Computed values

ordered Hf0.5Zr0.5Se2 (space group P-3m1, #164) was studied in rev-vdW-DF2, where its ΔH_f equals -1.36 eV per atom. HfW3Ge2Si6 (space group Cm, #8) was studied in r²SCAN (remark: doubtful: it includes the strain energy of another functional's geometry), where its ΔH_f equals -0.19 eV per atom. Within GGA-PBEsol, Al2HgSn (space group Cm, #8) is found to have a ΔH_f of 0.08 eV per atom. Within r²SCAN, WReS3Se (space group P3m1, #156) (remark: doubtful: it includes the strain energy of another functional's geometry) is found to have a ΔH_f of -0.54 eV per atom. Within PBE+D3(BJ), GaAlO3 (space group Cm) (remark: doubtful: it includes the strain energy of another functional's geometry) is found to have a ΔH_f of -2.45 eV per atom. CaCdSi2O6 (space group C2/c) was studied in PBEsol+D3(BJ) (remark: doubtful: it includes the strain energy of another functional's geometry), where its ΔH_f equals -2.61 eV per atom. Within GGA-PBEsol, Ru3IrO8 (space group Cmmm, #65) (remark: doubtful: it includes the strain energy of another functional's geometry) is found to have a ΔH_f of -1.06 eV per atom. Mg2NiCd2Zn (space group F222, #22) was studied in r²SCAN, where its ΔH_f equals -0.11 eV per atom. ZrWO5 (space group I4mm) was studied in GGA-PBE (remark: doubtful: it includes the strain energy of another functional's geometry), where its ΔH_f equals -2.63 eV per atom. PbSrHfTiO6 (space group F-43m, #216) was studied in GGA-PBE, where its ΔH_f equals -2.82 eV per atom. Within AM05, ordered Ga0.5Al0.5As (space group Ima2, #46) (remark: doubtful: it includes the strain energy of another functional's geometry) is found to have a ΔH_f of -0.38 eV per atom. CSiO4 (space group P-6m2) was studied in r²SCAN, where its ΔH_f equals -1.75 eV per atom.